DFT results

When BaSrGe2O6 (space group Fm-3m, No. 225) is calculated with LDA, the lowest ω_opt(Γ) (< 0 if imaginary) is 70.27 1/cm.